According to MACE-MPA-0 (machine-learned potential), ordered Pd4Sn0.5Ge0.5 in C2/m has a ΔHf of -0.3 eV/atom.
According to r²SCAN, Sc3Ag2Al in P-3m1 has an electrical resistivity at 300 K of 45 μΩ-cm.
According to GGA-PBEsol, PtAu3 in C2/m (+2.4% (001) biaxial strain, out-of-plane dimension fixed) has a lowest optical phonon frequency at Γ (imaginary shown as negative) of 52.89 1/cm.
At the GGA-PBEsol level, Ag2CdGeSe3Te in Cm (+0.8% biaxial strain in the (010) plane) shows a lowest optical phonon frequency at Γ (imaginary shown as negative) of 27.56 1/cm.
According to GGA-PBEsol, InBN2 in P-4m2 (under 1.5 GPa) has a lowest optical phonon frequency at Γ (imaginary shown as negative) of 244.3 1/cm.
At the MACE-MPA-0 (machine-learned potential) level, Al3N2As in P3m1 (on the lattice of Ga3N2As) (remark: without LO-TO splitting) shows a highest phonon wavenumber at q = 0 (without LO–TO splitting) of 738 1/cm.
At the r²SCAN level, Gd3GaO in Pm-3m (-3.6% uniaxial strain along [001], other dimensions held) (remark: not the ground state; without LO-TO splitting) shows a highest phonon wavenumber at q = 0 (without LO–TO splitting) of 449 1/cm.
At the r²SCAN level, Mo3Nb in Cmcm (on the lattice of Ta3Nb) shows an electrical resistivity at 300 K of 7 μΩ-cm.
At the MACE-MPA-0 (machine-learned potential) level, Ca2HfVN4 in P2/m shows a lowest optical phonon frequency at Γ (imaginary shown as negative) of -202.2 1/cm.
At the PET-MAD-S 1.6 (machine-learned potential) level, Ga5PAs4 in I-4m2 (-1.6% biaxial strain in the (001) plane) (remark: without LO-TO splitting) shows a highest phonon wavenumber at q = 0 (without LO–TO splitting) of 357 1/cm.
At the HSE level, ordered CdS0.25Te0.75 in Amm2 shows a calculated electronic band gap of 1.1 eV.
According to GGA-PBEsol, CaZnO2 in P4/mmm (remark: without LO-TO splitting) has a highest phonon wavenumber at q = 0 (without LO–TO splitting) of 559 1/cm.
At the r²SCAN level, SrCa2O3 in P-3m1 (under 6 GPa) shows a relative change in volume ΔV/V0 of -4.879 %.
According to GGA-PBEsol, Mg2BeSTe2 in Imm2 has a Debye temperature (elastic) of 234.1 K.
According to HSE, titanium monosilicide in P4/mmm has a lowest optical phonon frequency at Γ (imaginary shown as negative) of 217.6 1/cm.
According to HSE06+D3(BJ), ordered GaTe0.5S0.5 in R3m has an electron effective mass of 0.17 m0.
At the r²SCAN level, β-ZrSi in Cmcm (+3% biaxial strain in the (010) plane, other dimensions held) (remark: doubtful) shows an avg. Fermi velocity vF of 4.191 10⁵ m/s.
At the DD-RSH-CAM level, ZnIn2GeO6 in R-3 (constrained to the ZnIn2SiO6 lattice) shows a calculated direct band gap of 4.736 eV.
According to r²SCAN, Zr3AuZn2 in P4/mmm has a lowest optical phonon frequency at Γ (imaginary shown as negative) of 61.57 1/cm.
Experiment gives Cs2TeI6 (Fm-3m) an optical gap of 1.59 eV (approximate, UV-visible diffuse reflectance). At the AM05 level, Cs2TeI6 in Fm-3m shows a calculated electronic band gap of 1.2 eV.
According to GGA-PBEsol, MgAg2SiSe4 in Pmn2_1 (remark: doubtful) has an ε∞ (isotropic average) of 7.326 and a static refractive index n(0) averaged over directions of 2.707.
Experiment gives In0.5Al0.5N (alloy, wurtzite, P63mc) an optical gap of 2.56 eV (film, sputtered on sapphire, degenerate n-type 10^20-10^21 cm-3, Burstein-Moss shifted). At the GGA-PBEsol level, ordered In0.5Al0.5N in P3m1 (uniaxial strain ∥ [0001]: +1%) shows a calculated direct band gap of 0.849 eV.
According to N12, Cs2TaSCl5 in I4mm (remark: doubtful: it includes the strain energy of another functional's geometry) has a ΔHf of -1.6 eV/atom.
At the HSE level, ordered Ge0.375Si0.625 in R3m (uniaxial strain ∥ [0001]: +0.8%) shows a mean transverse normal strain of -0.126 %.
According to GGA-PBEsol, ordered Hg0.2Cd0.8Se in R3m has a ΔHf of -0.5 eV/atom.
At the r2SCAN+D3(BJ) level, SbInSe2Te in Cm shows a theoretical density of 6.117 g/cm^3, a mean nearest-neighbour distance of 2.792 Å, a lattice constant a of 19.78 Å, a b lattice parameter of 4.058 Å, a c lattice constant of 7.115 Å and a conventional unit cell angle β of 96.86 degrees.
At the rMS-RPBEl level, VInF3 in Pm-3m shows an electron effective mass of 0.43 m0.
According to r²SCAN, Ga4N3P in Pm has a calculated electronic band gap of 0.0 eV.
According to r²SCAN, ordered Cd0.75Zn0.25Te0.5S0.5 in Pmm2 has a volume per atom of 28 Å^3/atom.
At the MACE-MPA-0 (machine-learned potential) level, Sc4Au6CuAg in I4mm shows a ΔHf of -0.7 eV/atom.
According to WC, Sc2S in P-3m1 (uniaxial strain ∥ [1-100]: +1.2%) has a volume per atom of 20 Å^3/atom.
At the HSE level, Mg4TaNbN6 in C2 shows a calculated electronic band gap of 1.9 eV.